Task: estimate the DFT-PBEsol result for CaSnSe2 (P4/mmm).
Answer: shear modulus (Hill average) 29.46 GPa, Young's modulus (Hill average) 74.88 GPa, elastic constant C11 95.81 GPa, elastic constant C12 50.50 GPa, elastic constant C13 16.29 GPa and elastic constant C33 132.5 GPa

Task: estimate the DFT (LDA) result for ordered AsSeI$_{0.25}$Br$_{0.75}$ (Cm) (remark: doubtful: it includes the strain energy of another functional's geometry).
Answer: formation energy -0.40 eV per atom

Q: What does DFT-PBEsol give for YCuSeTe (R-3m) (on the lattice of LaCuSeTe)?
A: The mean distance to the nearest neighbour is 2.666 Å and the mean distance from the Y site to its 10 nearest neighbours is 3.108 Å.

Q: What does DFT-PBEsol give for beta-silicon carbide (under biaxial strain of +1% in the (111) plane, other dimensions fixed)?
A: The lowest optical phonon at the zone centre (negative if imaginary) is 767.6 cm⁻¹.